crystal & symmetry & theory & result \\
\hline
BrI$_{6}$Nb$_{3}$Se & P3m1, no. 156 & r²SCAN+rVV10 & Br 4p orbital occupancy per atom 5.4; barycentre of the filled part of the Br 4p band referenced to the valence band edge E$_{v}$ -3.33 eV \\
Mn$_{3}$Ta & R$\bar{3}$m, no. 166 & r2SCAN & Ta 5d orbital occupancy per atom 4.1; mean energy of the filled tantalum 5d states measured from the Fermi level -2.26 eV; Mn 3d orbital occupancy per atom 5.7; mean energy of the filled manganese 3d states measured from the Fermi level -2.82 eV \\
La2IrPd3Al4 & P-4m2 & r2SCAN & Pd 4d orbital occupancy per atom 9.3; mean energy of the filled palladium 4d states measured from the Fermi level -3.78 eV; Al 3p orbital occupancy per atom 2.0; mean energy of the filled aluminum 3p states measured from the Fermi level -2.86 eV \\
Ga$_{2}$In$_{5}$Sn$_{4}$ & P2/m, no. 10 & r2SCAN & Ga 4p orbital occupancy per atom 1.8; mean energy of the filled gallium 4p states measured from the Fermi level -4.14 eV; Sn 5s orbital occupancy per atom 1.6; mean energy of the filled tin 5s states measured from the Fermi level -6.41 eV; Sn 5p orbital occupancy per atom 2.2; mean energy of the filled tin 5p states measured from the Fermi level -3.33 eV \\
layered perovskite F$_{4}$K$_{2}$Zn & - & r2SCAN & K 3p orbital occupancy per atom 6.0; barycentre of the filled part of the K 3p band referenced to the valence band edge E$_{v}$ -10.94 eV; Zn 3d orbital occupancy per atom 10; barycentre of the filled part of the Zn 3d band referenced to the valence band edge E$_{v}$ -3.20 eV; F 2p orbital occupancy per atom 5.8; barycentre of the filled part of the F 2p band referenced to the valence band edge E$_{v}$ -2.42 eV \\
Au$_{3}$BaSn$_{4}$ & P4/mmm, no. 123 & r2SCAN & Ba 5p orbital occupancy per atom 6.0; mean energy of the filled barium 5p states measured from the Fermi level -13.94 eV; Au 5d orbital occupancy per atom 9.6; mean energy of the filled gold 5d states measured from the Fermi level -5.00 eV; Sn 5s orbital occupancy per atom 1.7; mean energy of the filled tin 5s states measured from the Fermi level -7.16 eV \\
AsGeIr$_{2}$Sr & I4mm, no. 107 & r2SCAN & As 4s orbital occupancy per atom 1.7; mean energy of the filled arsenic 4s states measured from the Fermi level -12.31 eV; As 4p orbital occupancy per atom 3.7; mean energy of the filled arsenic 4p states measured from the Fermi level -4.94 eV \\
CrFO$_{4}$S & P$\bar{1}$, no. 2 & r²SCAN+U & F 2p orbital occupancy per atom 5.6; barycentre of the filled part of the F 2p band referenced to the valence band edge E$_{v}$ -4.09 eV \\